Simulation summary

Within r²SCAN+U, Ag2NiMnO4 [P2/c, monoclinic] is found to have a shear modulus μ of 43 GPa and a Young's modulus of elasticity of 118 GPa.
Within r2SCAN, Tl2Ir2O7 [Fd-3m] is found to have a shear modulus μ of 87 GPa and a Young's modulus of elasticity of 225 GPa.
Ta5Ga2C3 [R-3m, rhombohedral] was studied in PBEsol, where its shear modulus μ equals 143 GPa and its Young's modulus of elasticity equals 356 GPa.
LiIn2I3 [Pnma, orthorhombic] was studied in r²SCAN+rVV10, where its shear modulus μ equals 7 GPa and its Young's modulus of elasticity equals 19 GPa.
CoRu6In [P4/mmm, tetragonal] was studied in r2SCAN, where its shear modulus μ equals 110 GPa and its Young's modulus of elasticity equals 286 GPa.
Within r2SCAN, AuAl31O48 [R3] is found to have a shear modulus μ of 155 GPa and a Young's modulus of elasticity of 386 GPa.
Within r²SCAN+rVV10, Ga3AsS3 [Cm, monoclinic] is found to have a shear modulus μ of 29 GPa and a Young's modulus of elasticity of 73 GPa.
Sc2Ir5GaB2 [P4/mbm, tetragonal] was studied in r2SCAN, where its shear modulus μ equals 123 GPa and its Young's modulus of elasticity equals 316 GPa.
Within r2SCAN, NiMo6Te8 [P1, triclinic] is found to have a shear modulus μ of 26 GPa and a Young's modulus of elasticity of 65 GPa.
Zr3CoSi3 [C2/m, monoclinic] was studied in r2SCAN, where its shear modulus μ equals 103 GPa and its Young's modulus of elasticity equals 253 GPa.
Mn2RhTe6 [P21/c] was studied in r2SCAN, where its shear modulus μ equals 31 GPa and its Young's modulus of elasticity equals 76 GPa.
CrGeTe3 [R-3] was studied in r2SCAN, where its shear modulus μ equals 14 GPa and its Young's modulus of elasticity equals 35 GPa.
SrMgFe2Ti2(PO4)6 [R3, rhombohedral] was studied in r²SCAN+U, where its shear modulus μ equals 56 GPa and its Young's modulus of elasticity equals 144 GPa.
Within r²SCAN+rVV10, Bi2TiO5 [Cmc21, orthorhombic] is found to have a shear modulus μ of 42 GPa and a Young's modulus of elasticity of 99 GPa.
Within r²SCAN+rVV10, rock-salt lanthanum phosphide is found to have a shear modulus μ of 49 GPa and a Young's modulus of elasticity of 121 GPa.
NaCl-type lanthanum monosulfide was studied in PBEsol, where its shear modulus μ equals 43 GPa and its Young's modulus of elasticity equals 110 GPa.
Within r2SCAN, Ti2VTe4 [C2/m, monoclinic] is found to have a shear modulus μ of 36 GPa and a Young's modulus of elasticity of 89 GPa.
MgNiSi2 [P21/m] was studied in r2SCAN, where its shear modulus μ equals 49 GPa and its Young's modulus of elasticity equals 128 GPa.
Tb2FeCo2 [Cmce, orthorhombic] was studied in r2SCAN, where its shear modulus μ equals 21 GPa and its Young's modulus of elasticity equals 58 GPa.
Ba2ZnF6 [I4/mmm, tetragonal] was studied in r2SCAN, where its shear modulus μ equals 30 GPa and its Young's modulus of elasticity equals 79 GPa.
Li2CuAl [F-43m, cubic] was studied in r2SCAN, where its shear modulus μ equals 37 GPa and its Young's modulus of elasticity equals 91 GPa.
NiCu2 [P-3m1, trigonal] was studied in r²SCAN+rVV10, where its shear modulus μ equals 77 GPa and its Young's modulus of elasticity equals 203 GPa.
Within r2SCAN, Mn2Co5SiB2 [P4/mbm] is found to have a shear modulus μ of 132 GPa and a Young's modulus of elasticity of 334 GPa.
Within r²SCAN+rVV10, lautite (CuAsS) [Pnma] is found to have a shear modulus μ of 35 GPa and a Young's modulus of elasticity of 91 GPa.